DFT results

Pb3SSe2 (#11), (100) face, 14.8 Å film
functional: DFT-r2SCAN
electron affinity: 3.91 eV

Hf3PtS8, sheet
functional: DFT-HSE06
electron affinity: 4.80 eV

Na2K3RbAs2 (#156), (11-20) face, 5.3 Å film
functional: DFT-HSE06
electron affinity: 1.90 eV

TaYO4 (#109), (100) face, 10.4 Å film
functional: DFT-r2SCAN
electron affinity: 3.62 eV

In2GeTe (#122), (110) face, 6.8 Å film
functional: DFT-HSE06
electron affinity: 4.08 eV

Na2UO4 (Pbam), (100) surface, 8.5 Å film
functional: DFT-r2SCAN
electron affinity: 4.16 eV

GaAuS2 (#166), (11-20) face, 7.2 Å film
functional: DFT-HSE06
electron affinity: 3.65 eV

NaF3 (#166), (11-20) face, 7.4 Å film
functional: HLE17
electron affinity: 7.81 eV

BiCdKCl6 (#149), (11-20) face, 6.9 Å film
functional: HSE12s
electron affinity: 3.44 eV

MgHN (#40), (110) face, 7.0 Å film
functional: DFT-r2SCAN
electron affinity: 2.22 eV

MoWTeS2Se, nanosheet
functional: DFT-PBEsol
remark: doubtful
electron affinity: 4.57 eV

CoLaC2 (#38), (110) face, 11.8 Å film
functional: BEEF-vdW
electron affinity: 3.17 eV

Ga3N2P (#5), (100) face, 10.1 Å film
functional: OFR2
electron affinity: 4.31 eV

MgPbSnSe3 (P3m1), (11-20) surface, 4.1 Å film
functional: HSEsol
electron affinity: 3.04 eV

BaVF6 (R-3), (11-20) surface, 7.4 Å film
functional: WC
electron affinity: 5.41 eV

InSc3N4 (#59), (100) face, 8.0 Å film
functional: DFT-HSE06
electron affinity: 3.55 eV